crystal; symmetry; theory; bulk modulus B0 [GPa]
Ca2MgSnN; P4/mmm, #123; GGA-PBEsol; 61
Nb2Co3Cu; R-3m; SevenNet-l3i5 (machine-learned potential); 199
Ru3Zn; P-6m2; MACE-MPA-0 (machine-learned potential); 248
Ti2RhPtGe2; P-6m2, #187; HSE; 189